Computed values

At the scalar-relativistic r2SCAN level, a pair of neutral Mg and Sc atoms in vacuum (lowest-energy state found, ratio of the interatomic potential to the unscreened nuclear repulsion) (remark: not checked against measurements) shows a screening function at r = 0.45 Å of 0.101, a screening function at r = 0.5 Å of 0.0822, a screening function at r = 0.6 Å of 0.0568, a screening function at r = 0.7 Å of 0.0418, a screening function at r = 0.8 Å of 0.0323 and a screening function at r = 0.9 Å of 0.0255. At the scalar-relativistic r2SCAN level, an isolated pair of neutral C and P atoms (lowest electronic state found, the interaction energy over the bare nuclei's repulsion) (remark: not checked against measurements) shows a screening function at r = 1.3 Å of -0.00271 and a screening function at r = 1.4 Å of -0.00499. At the scalar-relativistic r2SCAN level, a pair of neutral Hf and Bi atoms in vacuum (lowest-energy state found, ratio of the interatomic potential to the unscreened nuclear repulsion) (remark: not checked against measurements) shows a screening function at r = 0.45 Å of 0.0412, a screening function at r = 0.5 Å of 0.0319, a screening function at r = 0.6 Å of 0.0197, a screening function at r = 0.7 Å of 0.0128, a screening function at r = 0.8 Å of 0.00850 and a screening function at r = 0.9 Å of 0.00578. According to scalar-relativistic r2SCAN, a pair of neutral Te and Re atoms in vacuum (lowest-energy state found, ratio of the interatomic potential to the unscreened nuclear repulsion) (remark: not checked against measurements) has a screening function at r = 0.9 Å of 0.00772 and a screening function at r = 1 Å of 0.00547. According to scalar-relativistic r2SCAN, a pair of neutral Na and Lu atoms in vacuum (lowest-energy state found, ratio of the interatomic potential to the unscreened nuclear repulsion) (remark: not checked against measurements) has a screening function at r = 1.2 Å of 0.00439, a screening function at r = 1.3 Å of 0.00327, a screening function at r = 1.4 Å of 0.00244, a screening function at r = 1.5 Å of 0.00182, a screening function at r = 1.6 Å of 0.00136 and a screening function at r = 1.8 Å of 0.000781. According to scalar-relativistic r2SCAN, a pair of neutral Cl and Sn atoms in vacuum (lowest-energy state found, ratio of the interatomic potential to the unscreened nuclear repulsion) (remark: not checked against measurements) has a screening function at r = 0.25 Å of 0.182, a screening function at r = 0.3 Å of 0.146, a screening function at r = 0.35 Å of 0.116, a screening function at r = 0.4 Å of 0.0933, a screening function at r = 0.45 Å of 0.0761 and a screening function at r = 0.5 Å of 0.0630. According to scalar-relativistic r2SCAN, a pair of neutral Mn and As atoms in vacuum (lowest-energy state found, ratio of the interatomic potential to the unscreened nuclear repulsion) (remark: not checked against measurements) has a screening function at r = 2 Å of -0.000225 and a screening function at r = 2.2 Å of -0.000331. According to scalar-relativistic r2SCAN, a pair of neutral Ge and Sb atoms in vacuum (lowest-energy state found, ratio of the interatomic potential to the unscreened nuclear repulsion) (remark: not checked against measurements) has a screening function at r = 0.3 Å of 0.126, a screening function at r = 0.35 Å of 0.0988, a screening function at r = 0.4 Å of 0.0798, a screening function at r = 0.45 Å of 0.0634, a screening function at r = 0.5 Å of 0.0504 and a screening function at r = 0.6 Å of 0.0336. According to scalar-relativistic r2SCAN, a pair of neutral Ru and Pt atoms in vacuum (lowest-energy state found, ratio of the interatomic potential to the unscreened nuclear repulsion) (remark: not checked against measurements; lacks spin-orbit coupling, which matters here) has a screening function at r = 1.8 Å of 3.22e-05, a screening function at r = 2 Å of -0.000113 and a screening function at r = 2.2 Å of -0.000168. At the scalar-relativistic r2SCAN level, a pair of neutral Fe and La atoms in vacuum (lowest-energy state found, ratio of the interatomic potential to the unscreened nuclear repulsion) (remark: not checked against measurements; r2SCAN's free La atom has a configuration that isn't the lowest in CCSD(T)) shows a screening function at r = 1 Å of 0.00617, a screening function at r = 1.1 Å of 0.00396, a screening function at r = 1.2 Å of 0.00250, a screening function at r = 1.3 Å of 0.00152, a screening function at r = 1.4 Å of 0.000845 and a screening function at r = 1.5 Å of 0.000389. According to scalar-relativistic r2SCAN, a pair of neutral Sc and Sn atoms in vacuum (lowest-energy state found, ratio of the interatomic potential to the unscreened nuclear repulsion) (remark: not checked against measurements) has a screening function at r = 2 Å of 0.000180, a screening function at r = 2.2 Å of -7.09e-05 and a screening function at r = 2.4 Å of -0.000232. At the scalar-relativistic r2SCAN level, a pair of neutral Cu and Nb atoms in vacuum (lowest-energy state found, ratio of the interatomic potential to the unscreened nuclear repulsion) (remark: not checked against measurements) shows a screening function at r = 2.2 Å of -0.000220. According to scalar-relativistic r2SCAN, a pair of neutral F and Te atoms in vacuum (lowest-energy state found, ratio of the interatomic potential to the unscreened nuclear repulsion) (remark: not checked against measurements) has a screening function at r = 0.2 Å of 0.254, a screening function at r = 0.25 Å of 0.195, a screening function at r = 0.3 Å of 0.154, a screening function at r = 0.35 Å of 0.126, a screening function at r = 0.4 Å of 0.103 and a screening function at r = 0.45 Å of 0.0841. At the scalar-relativistic r2SCAN level, an isolated pair of neutral P and Mn atoms (lowest electronic state found, the interaction energy over the bare nuclei's repulsion) (remark: not checked against measurements) shows a screening function at r = 0.5 Å of 0.0716, a screening function at r = 0.6 Å of 0.0502, a screening function at r = 0.7 Å of 0.0359, a screening function at r = 0.8 Å of 0.0245, a screening function at r = 0.9 Å of 0.0164 and a screening function at r = 1 Å of 0.0111. According to scalar-relativistic r2SCAN, a pair of neutral O and Co atoms in vacuum (lowest-energy state found, ratio of the interatomic potential to the unscreened nuclear repulsion) (remark: not checked against measurements; r2SCAN's free Co atom has a configuration that isn't the lowest in CCSD(T)) has a screening function at r = 0.7 Å of 0.0258, a screening function at r = 0.8 Å of 0.0165, a screening function at r = 0.9 Å of 0.0104, a screening function at r = 1 Å of 0.00610, a screening function at r = 1.1 Å of 0.00297 and a screening function at r = 1.2 Å of 0.000788. According to scalar-relativistic r2SCAN, a pair of neutral Na and Zr atoms in vacuum (lowest-energy state found, ratio of the interatomic potential to the unscreened nuclear repulsion) (remark: not checked against measurements) has a screening function at r = 0.5 Å of 0.0719, a screening function at r = 0.6 Å of 0.0485 and a screening function at r = 0.7 Å of 0.0329. At the scalar-relativistic r2SCAN level, a pair of neutral Na and Sc atoms in vacuum (lowest-energy state found, ratio of the interatomic potential to the unscreened nuclear repulsion) (remark: not checked against measurements) shows a screening function at r = 0.9 Å of 0.0234, a screening function at r = 1 Å of 0.0180, a screening function at r = 1.1 Å of 0.0136, a screening function at r = 1.2 Å of 0.0101, a screening function at r = 1.3 Å of 0.00748 and a screening function at r = 1.4 Å of 0.00549. According to scalar-relativistic r2SCAN, a pair of neutral He and Se atoms in vacuum (lowest-energy state found, ratio of the interatomic potential to the unscreened nuclear repulsion) (remark: not checked against measurements) has a screening function at r = 1.3 Å of 0.00461, a screening function at r = 1.4 Å of 0.00377, a screening function at r = 1.5 Å of 0.00332, a screening function at r = 1.6 Å of 0.00312, a screening function at r = 1.8 Å of 0.00256 and a screening function at r = 2 Å of 0.00150. At the scalar-relativistic r2SCAN level, a pair of neutral C and I atoms in vacuum (lowest-energy state found, ratio of the interatomic potential to the unscreened nuclear repulsion) (remark: not checked against measurements) shows a screening function at r = 1.1 Å of 0.00996, a screening function at r = 1.2 Å of 0.00656, a screening function at r = 1.3 Å of 0.00404, a screening function at r = 1.4 Å of 0.00221, a screening function at r = 1.5 Å of 0.000916 and a screening function at r = 1.6 Å of 1.83e-05. At the scalar-relativistic r2SCAN level, a pair of neutral Cs and Ir atoms in vacuum (lowest-energy state found, ratio of the interatomic potential to the unscreened nuclear repulsion) (remark: not checked against measurements; lacks spin-orbit coupling, which matters here) shows a screening function at r = 2 Å of 2.11e-05, a screening function at r = 2.2 Å of -4.13e-05 and a screening function at r = 2.4 Å of -7.52e-05. At the scalar-relativistic r2SCAN level, a pair of neutral Ne and Tc atoms in vacuum (lowest-energy state found, ratio of the interatomic potential to the unscreened nuclear repulsion) (remark: not checked against measurements; r2SCAN's free Tc atom has a configuration that isn't the lowest in CCSD(T)) shows a screening function at r = 1.4 Å of 0.00288, a screening function at r = 1.5 Å of 0.00206, a screening function at r = 1.6 Å of 0.00152, a screening function at r = 1.8 Å of 0.000769, a screening function at r = 2 Å of 0.000388 and a screening function at r = 2.2 Å of 0.000203. At the scalar-relativistic r2SCAN level, a pair of neutral Cl and Ta atoms in vacuum (lowest-energy state found, ratio of the interatomic potential to the unscreened nuclear repulsion) (remark: not checked against measurements) shows a screening function at r = 0.3 Å of 0.122, a screening function at r = 0.35 Å of 0.0948, a screening function at r = 0.4 Å of 0.0750, a screening function at r = 0.45 Å of 0.0594, a screening function at r = 0.5 Å of 0.0472 and a screening function at r = 0.6 Å of 0.0309. According to scalar-relativistic r2SCAN, a pair of neutral Mg and Ni atoms in vacuum (lowest-energy state found, ratio of the interatomic potential to the unscreened nuclear repulsion) (remark: not checked against measurements) has a screening function at r = 0.15 Å of 0.350, a screening function at r = 0.2 Å of 0.267, a screening function at r = 0.25 Å of 0.212, a screening function at r = 0.3 Å of 0.168, a screening function at r = 0.35 Å of 0.132 and a screening function at r = 0.4 Å of 0.104. At the scalar-relativistic r2SCAN level, an isolated pair of neutral Ar and As atoms (lowest electronic state found, the interaction energy over the bare nuclei's repulsion) (remark: not checked against measurements) shows a screening function at r = 1.1 Å of 0.00939, a screening function at r = 1.2 Å of 0.00683, a screening function at r = 1.3 Å of 0.00494, a screening function at r = 1.4 Å of 0.00357, a screening function at r = 1.5 Å of 0.00259 and a screening function at r = 1.6 Å of 0.00190.